* Cu<sub>2</sub>Na<sub>2</sub>Rb<sub>2</sub>SbP (space group Pm): DFT-LDA (remark: doubtful: it includes the strain energy of another functional's geometry) formation energy -0.28 eV atom⁻¹
* PdPt<sub>5</sub>Ta<sub>4</sub> (space group P4/mmm): DFT-LDA (remark: doubtful: it includes the strain energy of another functional's geometry) formation energy -0.58 eV atom⁻¹
* Rh<sub>9</sub>CrV<sub>2</sub> (space group P4/mmm): GGA-PBEsol formation energy -0.30 eV atom⁻¹
* lead telluride (space group Cmcm): RPA@r²SCAN formation energy -0.41 eV atom⁻¹; vs experiment: PbTe (altaite, Fm-3m): formation enthalpy -68.6 kJ/mol (298.15 K)
* Sn<sub>5</sub>Co<sub>2</sub>Y<sub>4</sub> (space group C2/m): HSE formation energy -0.57 eV atom⁻¹
* GaCo<sub>2</sub>AgTe<sub>4</sub> (space group I-42m): N12 (remark: not the ground state; doubtful) formation energy 0.00 eV atom⁻¹
* C<sub>14</sub>H<sub>8</sub>Se<sub>2</sub> (space group P2<sub>1</sub>/c): rVV10 formation energy 0.01 eV atom⁻¹
* Al<sub>5</sub>Mn<sub>2</sub>Hf (space group I4/mmm): SOGGA11 (remark: doubtful: it includes the strain energy of another functional's geometry) formation energy -0.33 eV atom⁻¹
* YWO4 (space group Cmmm): GGA-PBEsol formation energy -2.66 eV atom⁻¹
* Al<sub>3</sub>SbAs<sub>2</sub> (space group P-3m1), ordered P3m1 structure with 17% unlike-atom pairs: WC (remark: doubtful: it includes the strain energy of another functional's geometry) formation energy -0.16 eV atom⁻¹
* Ti2CrRuN4 (space group P-6m2): HSE formation energy -0.46 eV atom⁻¹
* FeCoMn4 (space group P21/m): PET-OMat-S (machine-learned potential) (remark: doubtful: it relaxed to a cell whose proportions differ from the given one's by over 8%) formation energy 0.01 eV atom⁻¹